Simulation summary

Calculations on adsorbed Br₂ on a bare monoclinic HfO₂ (-111) surface (coverage 0.76 per nm², intact) with r²SCAN+rVV10 (remark: not checked against measurements; at best metastable, as a reacted form is lower in r2SCAN+rVV10) yield an electronic adsorption energy ΔE_ads, exothermic negative of -0.90 eV. With harmonic transition-state theory on RPBE//rev-vdW-DF2, we obtain for the reaction TiCl4* + H* → TiCl3* + HCl* on Al-terminated γ-TiAl(110) precovered with 8.8 H per nm² (1.37 nm² cell) (remark: the barrier may be too high, as the path starts above the reactants' lowest state; the layer rearranges into a higher form than its reference, and a lower one may exist; only an estimate, as no saddle converged; may be too fast, as any rise to the separated fragments isn't counted) a log10 of the site-normalized forward rate constant in s⁻¹ at unit coverages, 200 °C of -12.5, a log10 of the site-normalized forward rate constant in s⁻¹ at unit coverages, 300 °C of -7.8 and a log10 of the site-normalized forward rate constant in s⁻¹ at unit coverages, 400 °C of -4.5. With r²SCAN+rVV10, we obtain for the reaction Zr* + 4 F* + 4 SiBr4(g) → Zr vacancy + ZrBr4(g) + 4 SiFBr3(g) at a top Zr atom (originally bonded to 6 F) on a-ZrF₄ (1.39 nm² cell) (remark: this method missed its lab check on which materials etch; one site of one small amorphous model) a total reaction energy per atom removed of 1.47 eV. Calculations on the Hᵢ–Al_Zr center in HZO (HfZrO₄) in Pc, No. 7 (polar orthorhombic phase, Hf and Zr in alternate (001) planes, charge +1, spin 1/2, about C1 symmetry, nucleus: Al with 5 O at 1.85 to 1.97 Å and 1 H at 2.13 Å, part of the defect, 2.52 Å from the atom with the most spin) with r²SCAN on HSE06 geometries (remark: a lower, rearranged state exists; the isotropic part lacks core polarization) yield an a_iso(²⁷Al) of -6.72 MHz and a ²⁷Al anisotropic hyperfine constant b (A∥ = a + 2b) of 0.63 MHz. Calculations on the breakup of the free Nb(CF₃)Cl₄⁻ ion into separated NbCl₄ and CF₃⁻ fragments with ωB97M-V//ωB97X-D3(BJ) (remark: not checked against measurements) yield an E_diss at 0 K of 3.05 eV. Calculations on an O atom (bonded to H, and to 3 W of the surface) of intact adsorbed OH on clean W(110) surface (coverage 0.88 per nm²) with RPBE ΔSCF on r²SCAN+rVV10 geometries (remark: not checked against measurements) yield an O 1s BE shift from O with 2 bonded H neighbors in H₂O vapor (WF of the adsorbate-free surface added) of -2.53 eV. With PBEsol ΔSCF on r²SCAN+rVV10 geometries, we obtain for an O atom (in C2H3O2; bonded to C; accepting 2 H bonds from O) of reacted acetic acid (split into C2H3O2 (on Al) and H (on O)) on OH-terminated AlN(0001) with H₂O replacing OH on one in four of the top Al atoms (coverage 1.00 per nm²) (remark: not checked against measurements; the slab has an unscreened polarization field; the surface is metastable, as it has a lower form; other products may be lower) an O 1s XPS chemical shift referenced to the O atom bonded to C in the free AcOH molecule of -1.23 eV. With RPBE//r²SCAN+rVV10, we obtain for the (111) surface of cubic bixbyite Y₂O₃, initially clean, following adsorption of 9.3 HCl nm⁻² (1.94 nm² cell) (remark: a rebuilt layer, which a real surface needn't reach) a vacuum level shift relative to the unmodified surface, referenced to the electrostatic potential deep in the slab of 1.53 eV. With HSE06, we obtain for Rh_Ti in cubic strontium titanium oxide (with the pure elements as reservoirs) (remark: a hybrid suits this metal reservoir poorly; not checked against measurements) a formation energy ΔEf with the Fermi level at the center of the bandgap of 7.37 eV, a favoured charge state with the Fermi energy at the middle of the band gap of -1 e, a formation energy (charge +2, Fermi level at VBM) of 6.36 eV, a formation energy (charge +1, Fermi level at VBM) of 6.90 eV, a formation energy (charge 0, Fermi level at VBM) of 7.84 eV and a formation energy (charge -1, Fermi level at VBM) of 9.04 eV. With HSE06, we obtain for the Hᵢ–Si_N center in β-silicon nitride in P6₃/m, No. 176 (on the N site with 3 Si neighbours at a mean 1.74 Å, net spin 0 μB at charge +2 and 1 μB at charge +1, in a metastable form at charge +2) (remark: one charge is never the lowest (negative U); the pair isn't bound at some charges; such values missed their lab check) a spectral width of the emission at T = 0 K (e⁻ capture, initial q = +2) of 0.65 eV. Calculations on a Co atom (in CHCoO2; bonded to 2 O and C, and to 2 O of the surface) of the adsorbed product of the step O-Co(C5H5)* + HCOOH → O-Co(O2CH)* + CpH (earlier: CoCp2 binds at O-H and loses Cp as CpH) on (101) face of alpha-cristobalite SiO₂ carrying 4.9 hydroxyls per square nanometre as single silanols (coverage 0.61 per nm²) with r²SCAN on r²SCAN+rVV10 geometries (remark: the product may have lower forms) yield a Bader atomic charge q(Co) in the electronic ground state of 1.31 e and a site-resolved Co spin moment in the electronic ground state of 2.66 μ_B. With TASK, we obtain for Hf_Ga defect near the interface between amorphous HfO₂ and the amorphous InGa₃Zn₂O₈ beneath it (1.4 Å into the amorphous InGa3Zn2O8 from interface 1, at a site bonded to 5 O) (remark: one site in one model; shallow levels aren't counted; includes a wider rearrangement of the stack) a most stable charge state over the full EF range of the a-InGa₃Zn₂O₈ bandgap of 1 e. Calculations on Cr_Si in hexagonal niobium disilicide (NbSi₂) in P6₂22, No. 180 with r2SCAN (remark: not checked against measurements) yield a dissolution energy of Cr with elemental bulk Cr and Si as reference states of 1.86 eV. With harmonic transition-state theory on optB88-vdW//rev-vdW-DF2, we obtain for the reaction PtCl2(CO)2* + H* → PtCl(CO)2* + HCl* on Si-terminated PtSi(011) (axes b < a < c) precovered with 2.5 H per nm² (1.58 nm² cell) (remark: the same calculation in rev-vdW-DF2 missed its lab check on clean surfaces' barriers; a pose with a barely broken bond is lower; an adsorbed state may be short-lived; it may split as it lands; the barrier may be too high, as the path starts above the reactants' lowest state; may be too fast, as any rise to the separated fragments isn't counted) a log10 of the site-normalized forward rate constant in s⁻¹ at unit coverages, 200 °C of 2.3, a log10 of the site-normalized forward rate constant in s⁻¹ at unit coverages, 300 °C of 4.2 and a log10 of the site-normalized forward rate constant in s⁻¹ at unit coverages, 400 °C of 5.5. With r²SCAN molecular dynamics, we obtain for the recoil ejection of AlCl from the surface of a-Al₂O₃ with OH (reconstructed), OH → Cl at 5.4 nm⁻² (kick along the outward normal to the group fragment of 1 Al and 1 Cl as a whole with ligands that it shared with its neighbours, which has 3 Al-O and 1 Cl-Al bonds to the surface and whose Al lies 3.80 Å below the highest atom, 1.11 nm² cell at 0 K, one trajectory after a recoil of 28.84 eV) (remark: a learned potential made the glass) a ΔE_pot(t = 5.74 fs) of 1.68 eV, a ΔE_pot(t = 11.6 fs) of 4.43 eV, a ΔE_pot(t = 17.66 fs) of 6.87 eV, a ΔE_pot(t = 24 fs) of 9.01 eV, a ΔE_pot(t = 30.71 fs) of 10.82 eV and a ΔE_pot(t = 39.05 fs) of 12.22 eV. With detailed balance with unit sticking on r²SCAN+rVV10//rev-vdW-DF2, we obtain for HCN* on Al/Ru-terminated RuAl(110) (remark: the same calculation in rev-vdW-DF2 missed its lab check on binding energies; the slab's lower magnetic state isn't used) a log10 of the rate constant for desorption in s⁻¹ at 200 °C of -9.9, a log10 of the rate constant for desorption in s⁻¹ at 300 °C of -5.2 and a log10 of the rate constant for desorption in s⁻¹ at 400 °C of -1.9. Calculations on a C atom (in C5H12AlO; bonded to 3 H and Al) of reacted AlMe2(OiPr) (split into C5H12AlO (on Ta) and H (on Ta)) on clean Ta(110) surface (coverage 0.81 per nm²) with PBEsol ΔSCF on r²SCAN+rVV10 geometries (remark: not checked against measurements; other products may be lower; a charge-transfer final state, so the main line may lie higher) yield a C 1s core-level shift vs. C bonded to 3 H and Al in gaseous AlMe2(OiPr) (adsorbate-free surface work function added) of -0.96 eV. Calculations on a single Mg adatom on bare NiAl(110) with rev-vdW-DF2 (remark: the same calculation in r2SCAN+rVV10 missed its lab check on barriers) yield a lowest-barrier direction's hop activation energy of 0.250 eV and a hopping diffusion barrier E_hop along the next-easiest direction after the easiest of 0.506 eV. Calculations on the reaction Al(EtCp)Cl2* → Al(EtCp)Cl* + Cl* on Al/Co-terminated CoAl(110) with rev-vdW-DF2 (remark: this method missed its lab check; an adsorbate's ring lies on the surface, and has nearly left its metal) yield an energy barrier for the surface reaction from the adsorbed initial state of 0.08 eV. With DD-r²SCAN, we obtain for P on C's site next to interstitial H in 4H-SiC in P63mc (on the quasi-cubic site of C, net spin 0 μB at charge +2 and 1 μB at charge +1, in a metastable form at charge +1) (remark: one charge is never the lowest (negative U); it has rearranged away from the named sites; the pair isn't bound at some charges) a (2+/1+) thermodynamic transition level above the valence band edge of 2.79 eV and a (2+/1+) thermodynamic transition level below the conduction band edge of 0.71 eV. Calculations on the Y_Zr–La_Zr center in zircon (ZrSiO₄) (in its lowest form at each charge) with HSE06 (remark: the supercell may bias an open shell's anisotropy; it may have changed its form; not checked against measurements) yield a formation energy at +2% (001) biaxial strain relative to the unstrained crystal, q = 0 of -775 meV. With binary-encounter-Bethe (BEB) theory on G0W0 levels//ωB97X-D3(BJ), we obtain for gaseous Hf(MeCp)2 (name: bis(methylcyclopentadienyl)hafnium) (remark: not checked against measurements; a ground state's spin is unsure) a total electron-impact ionization cross section at 8 eV of 1.88 Å², a total electron-impact ionization cross section at 10 eV of 3.92 Å², a total electron-impact ionization cross section at 12 eV of 6.19 Å², a total electron-impact ionization cross section at 15 eV of 10.4 Å², a total electron-impact ionization cross section at 20 eV of 18.2 Å² and a total electron-impact ionization cross section at 30 eV of 28.7 Å². Calculations on an O atom (bonded to 1 Ga and 2 Zn; 3.76 Å from the defect) at interstitial H (charge +1; as a hydroxyl; nearest metals Ga at 2.4 Å, Zn at 2.7 Å, Ga at 2.8 Å, Zn at 2.8 Å and Ga at 3.4 Å) in amorphous Ga-Zn-O with Ga:Zn = 1:1 with LAK on r²SCAN geometries (remark: such values missed their lab check; a learned potential made the glass) yield a ¹⁷O NMR quadrupolar coupling parameter C_Q of 4.80 MHz. With r²SCAN+rVV10, we obtain for Re_6 cluster on clean Si-Co-Si-trilayer-terminated CoSi₂(111) (remark: this method missed its lab check; reactions weren't searched for, so a lower one may exist) an energy of the surface-bond-breaking configuration relative to the lowest-energy intact configuration of -1.06 eV. With r2SCAN, we obtain for a freestanding 0.37-nm-thick (10-10)-oriented thin film of hexagonal tantalum disilicide (TaSi₂) in P6₂22, No. 180 (5 atomic layers, both faces Si-terminated and cut 0.66 Å above the next Si layer, 300 K, current along [1-210], by projection on atomic spheres) a relative contribution of atomic layer 1 from the top (silicon) to the ballistic conductance of 10.2 %, a relative contribution of atomic layer 2 from the top (silicon) to the ballistic conductance of 5.2 %, a relative contribution of atomic layer 3 from the top (tantalum) to the ballistic conductance of 70.1 %, a relative contribution of atomic layer 4 from the top (silicon) to the ballistic conductance of 5.3 % and a relative contribution of atomic layer 5 from the top (silicon) to the ballistic conductance of 9.3 %. Calculations on Br* on O-precovered, Si-terminated tetragonal MoSi₂(112) (12.1 O/nm²) (1.24 nm² cell) with rev-vdW-DF2 (remark: the surface itself rearranges; the layer rearranges into a higher form than its reference, and a lower one may exist; the layer has a lower arrangement that the search missed; may include a further rebuilding of the surface) yield a ΔWF on adsorption of -0.20 eV and a harmonic ν_max of the adsorbate of 227 cm^-1. Calculations on an O atom (bonded to 3 Ga; 3.70 Å from the defect) at interstitial H (charge +1; as a hydroxyl; nearest metals Ga at 2.5 Å, Ga at 2.6 Å, Ga at 2.6 Å, Ga at 2.7 Å and Ga at 3.3 Å) in amorphous Ga-Zn oxide (Ga:Zn = 5:1) with LAK on r²SCAN geometries (remark: such values missed their lab check; a learned potential made the glass; includes a lasting rearrangement of the glass) yield a ¹⁷O NMR quadrupolar coupling parameter C_Q of 4.68 MHz. Calculations on CH₃CH₂I on Ru(0001) with 2.0 preadsorbed CH₂CHCHCH₂ per nm² (1.02 nm² cell) with RPBE//rev-vdW-DF2 (remark: the same calculation in rev-vdW-DF2 missed its lab check on clean surfaces) yield an adsorbate binding energy (negative = attractive) of -0.12 eV and a coverage-induced change in adsorption energy from the clean surface (positive if weaker) of 0.33 eV. With r²SCAN+rVV10, we obtain for a Si adatom on Rh(100) (remark: this method missed its lab check on barriers; the program warned about an electronic state) a lowest-barrier direction's hop activation energy of 1.363 eV and an adatom–substrate atom exchange barrier of 0.984 eV. With G0W0@r²SCAN + r²SCAN relaxation energies, we obtain for Ptᵢ in cubic dysprosium(III) oxide (remark: a lower state may be missing; spin-orbit coupling matters here, and is left out; less sure for a partly filled d or f shell; an unsure finite-size correction; a charge may not be stable; the host's gap may be too narrow; not converged with the cell's size; not checked against measurements) a (3+/2+) thermodynamic transition level above the valence band edge of 1.53 eV. With PBEsol, we obtain for the band of the O-H stretch of OH bonded to Ga and In (2 modes per cell) at the reacting site before the step O-H* + AlMe3 → O-AlMe2* + CH4 on amorphous InGaZnO4 with 6.9 OH per nm² (1.2 nm² cell) (remark: one small patch, and a learned potential made the glass) an average length of the bonds undergoing the stretching vibration of 0.974 Å. With LAK on r²SCAN geometries, we obtain for an O atom (of a hydroxyl; neighbours In at 2.26 Å (which has 6 O), In at 2.28 Å (7 O), In at 2.39 Å (6 O), In at 2.54 Å (6 O); H at 0.981 Å; 0.98 Å from the defect) at interstitial H (charge +1; as a hydroxyl; nearest metals In at 2.6 Å, In at 2.7 Å, In at 2.7 Å, Ga at 2.8 Å and In at 3.0 Å) in amorphous In-Ga-Zn-O (In:Ga:Zn = 3:2:1) (remark: such values missed their lab check; a learned potential made the glass) a ¹⁷O NMR quadrupolar coupling parameter C_Q of -6.15 MHz and an EFG asymmetry parameter η of 0.35.